Computed values

Calculations on Ba2C (space group P4/mmm, No. 123) with r2SCAN yield an absorption cross section per particle volume (C_abs/V) for a small sphere immersed in water, 400 to 700 nm of 43 μm²/μm³ and an absorption cross section per particle volume (C_abs/V) for a small sphere immersed in water, 700 to 1350 nm of 14 μm²/μm³. With r2SCAN, we obtain for LaRuAsN (space group P4/nmm, No. 129) an absorption cross section per particle volume (C_abs/V) for a small sphere immersed in water, 400 to 700 nm of 9.1 μm²/μm³ and an absorption cross section per particle volume (C_abs/V) for a small sphere immersed in water, 700 to 1350 nm of 3.1 μm²/μm³. With r²SCAN+rVV10, we obtain for La6As3P2O (space group C2/m, No. 12) an absorption cross section per particle volume (C_abs/V) for a small sphere immersed in water, 400 to 700 nm of 11 μm²/μm³ and an absorption cross section per particle volume (C_abs/V) for a small sphere immersed in water, 700 to 1350 nm of 3.5 μm²/μm³. Calculations on Ca6Ag5Sn (space group Immm, No. 71) with r2SCAN yield an absorption cross section per particle volume (C_abs/V) for a small sphere immersed in water, 400 to 700 nm of 39 μm²/μm³ and an absorption cross section per particle volume (C_abs/V) for a small sphere immersed in water, 700 to 1350 nm of 5.7 μm²/μm³. Calculations on BaLaPd2In4 (space group Amm2, No. 38) with r2SCAN yield an absorption cross section per particle volume (C_abs/V) for a small sphere immersed in water, 400 to 700 nm of 16 μm²/μm³ and an absorption cross section per particle volume (C_abs/V) for a small sphere immersed in water, 700 to 1350 nm of 6.0 μm²/μm³. Calculations on Y2FeB (space group R3m, No. 160) with r²SCAN+rVV10 yield an absorption cross section per particle volume (C_abs/V) for a small sphere immersed in water, 400 to 700 nm of 21 μm²/μm³ and an absorption cross section per particle volume (C_abs/V) for a small sphere immersed in water, 700 to 1350 nm of 5.3 μm²/μm³. With r2SCAN, we obtain for HfPd9Sb2 (space group P4/mmm, No. 123) an absorption cross section per particle volume (C_abs/V) for a small sphere immersed in water, 400 to 700 nm of 13 μm²/μm³ and an absorption cross section per particle volume (C_abs/V) for a small sphere immersed in water, 700 to 1350 nm of 4.4 μm²/μm³. With r2SCAN, we obtain for Mn3P (space group I-4, No. 82) an absorption cross section per particle volume (C_abs/V) for a small sphere immersed in water, 400 to 700 nm of 16 μm²/μm³ and an absorption cross section per particle volume (C_abs/V) for a small sphere immersed in water, 700 to 1350 nm of 4.8 μm²/μm³.